First-principles data

Crystal; System; Functional; Remark; Result
bare (1-102) surface of α-Al2O3; ordered monolayer of the sulfonic acid C18H38O3S (R-SO3H → RSO3* + H*, R = octadecyl, H* on a surface anion), packing density 2.74 molecules/nm², 2 per supercell; BEEF-vdW on rev-vdW-DF2 geometries; not checked against measurements; energy change per molecule on reaction of the gas with the uncoated surface (negative if energy is released) -4.11 eV
clean Au(111); ordered monolayer of the carboxylic acid C13H23F3O2 (R-COOH → RCOO* + ½ H2, R = 12,12,12-trifluorododecyl), packing density 3.43 molecules/nm², 1 per supercell; rev-vdW-DF2; "not checked against measurements; without the herringbone reconstruction"; "energy change per molecule on reaction of the gas with the uncoated surface (negative if energy is released) -0.69 eV; areal reaction energy ΔE/A (uncoated surface and gas as reference, ΔE < 0 favorable) -2.4 eV/nm²; bare-substrate work function 5.46 eV"
clean TiC(100) surface; ordered monolayer of the phosphonic acid C12H27O3P (R-PO(OH)2 → RPO3H* + ½ H2, R = dodecyl), packing density 3.06 molecules/nm², 2 per supercell; rev-vdW-DF2; not checked against measurements; "energy change per molecule on reaction of the gas with the uncoated surface (negative if energy is released) -2.57 eV; areal reaction energy ΔE/A (uncoated surface and gas as reference, ΔE < 0 favorable) -7.9 eV/nm²; bare-substrate work function 4.69 eV"
clean Ni(111); ordered monolayer of the sulfonic acid C4H10O3S (R-SO3H → RSO3* + ½ H2, R = butyl), packing density 3.21 molecules/nm², 1 per supercell; BEEF-vdW on rev-vdW-DF2 geometries; not checked against measurements; "energy change per molecule on reaction of the gas with the uncoated surface (negative if energy is released) -1.09 eV; bare-substrate work function 5.27 eV"
bare AlN(10-10); ordered monolayer of the thiol C6HF5S (R-SH → RS* + H*, R = pentafluorophenyl, H* on a surface anion), 4.32 molecules per nm², 2 per cell; rev-vdW-DF2; not checked against measurements; "energy change per molecule on reaction of the gas with the uncoated surface (negative if energy is released) -3.11 eV; areal reaction energy ΔE/A (uncoated surface and gas as reference, ΔE < 0 favorable) -13.5 eV/nm²"
bare rutile SnO2(110); ordered monolayer of the thiol C11H25NS (R-SH → RS* + H*, R = 11-aminoundecyl, H* on a surface anion), packing density 4.66 molecules/nm², 2 per supercell; optB88-vdW on rev-vdW-DF2 geometries; "not checked against measurements; sensitive to the slab's thickness"; energy change per molecule on reaction of the gas with the uncoated surface (negative if energy is released) -2.59 eV
clean (101) facet of anatase-phase TiO2; ordered monolayer of the carboxylic acid C7H5F9O2 (R-COOH → RCOO* + H*, R = 1H,1H,2H,2H-perfluorohexyl, H* on a surface anion), packing density 2.58 molecules/nm², 1 per supercell; r²SCAN+rVV10 on rev-vdW-DF2 geometries; not checked against measurements; energy change per molecule on reaction of the gas with the uncoated surface (negative if energy is released) -2.04 eV
bare hexagonal La2O3(0001); ordered monolayer of the thiol C8H18S (R-SH → RS* + H*, R = octyl, H* on a surface anion), 3.74 molecules per nm², 2 per cell; rev-vdW-DF2; "not checked against measurements; includes a rearrangement of the surface"; "energy change per molecule on reaction of the gas with the uncoated surface (negative if energy is released) -1.91 eV; areal reaction energy ΔE/A (uncoated surface and gas as reference, ΔE < 0 favorable) -7.2 eV/nm²"
hydroxylated monoclinic HfO2(-111) with 2.3 terminal and 2.3 bridging OH per nm²; ordered monolayer of the silanetriol C10H7F17O3Si (O-H* + R-Si(OH)3 → O-Si(OH)2R* + H2O, R = 1H,1H,2H,2H-perfluorodecyl), packing density 2.29 molecules/nm², 1 per supercell; r²SCAN+rVV10 on rev-vdW-DF2 geometries; "not checked against measurements; the silanes aren't cross-linked; protons moved, so the layer isn't quite the equation's product; includes a rearrangement of the surface"; energy change per molecule on reaction of the gas with the uncoated surface (negative if energy is released) -2.35 eV
clean RuAl(110) surface; ordered monolayer of the phosphonic acid C11H25O3P (R-PO(OH)2 → RPO3H* + ½ H2, R = undecyl), packing density 3.99 molecules/nm², 1 per supercell; r²SCAN+rVV10 on rev-vdW-DF2 geometries; "not checked against measurements; r2SCAN+rVV10's magnetism here may be an artefact"; "energy change per molecule on reaction of the gas with the uncoated surface (negative if energy is released) -2.87 eV; bare-substrate work function 4.80 eV"
bare Ta(110); ordered monolayer of the sulfonic acid C6H6O3S (R-SO3H → RSO3* + ½ H2, R = phenyl), 3.72 molecules per nm², 2 per cell; rev-vdW-DF2; "not checked against measurements; a ring has leant over, and binds through its carbons"; "energy change per molecule on reaction of the gas with the uncoated surface (negative if energy is released) -3.60 eV; areal reaction energy ΔE/A (uncoated surface and gas as reference, ΔE < 0 favorable) -13.4 eV/nm²"
clean Rh(111); ordered monolayer of the carboxylic acid C8H8O2 (R-COOH → RCOO* + ½ H2, R = benzyl), packing density 4.02 molecules/nm², 2 per supercell; rev-vdW-DF2; not checked against measurements; "energy change per molecule on reaction of the gas with the uncoated surface (negative if energy is released) -1.35 eV; areal reaction energy ΔE/A (uncoated surface and gas as reference, ΔE < 0 favorable) -5.4 eV/nm²; bare-substrate work function 5.45 eV"
clean Al(111); ordered monolayer of the carboxylic acid C13H23F3O2 (R-COOH → RCOO* + ½ H2, R = 12,12,12-trifluorododecyl), packing density 3.63 molecules/nm², 1 per supercell; BEEF-vdW on rev-vdW-DF2 geometries; "not checked against measurements; a thicker slab binds a little more weakly"; energy change per molecule on reaction of the gas with the uncoated surface (negative if energy is released) -2.59 eV
clean Co(0001); ordered monolayer of the phosphonic acid C11H26NO3P (R-PO(OH)2 → RPO3H* + ½ H2, R = 11-aminoundecyl), packing density 4.76 molecules/nm², 1 per supercell; BEEF-vdW on rev-vdW-DF2 geometries; not checked against measurements; "energy change per molecule on reaction of the gas with the uncoated surface (negative if energy is released) -2.10 eV; bare-substrate work function 5.14 eV"
Si(110) with every atop Si site capped by one H atom; ordered monolayer of the alkene C10H20 (Si-H* + R-CH=CH2 → Si-CH2CH2R*, R = octyl), packing density 4.79 molecules/nm², 2 per supercell; BEEF-vdW on rev-vdW-DF2 geometries; not checked against measurements; energy change per molecule on reaction of the gas with the uncoated surface (negative if energy is released) -1.57 eV
uncoated beta-Ga2O3(010); ordered monolayer of the amine C10H6F17N (R-NH2 → RNH2*, R = 1H,1H,2H,2H-perfluorodecyl), packing density 2.91 molecules/nm², 2 per supercell; r²SCAN+rVV10 on rev-vdW-DF2 geometries; "not checked against measurements; the uncoated surface has a lower, rebuilt form"; energy change per molecule on reaction of the gas with the uncoated surface (negative if energy is released) -2.68 eV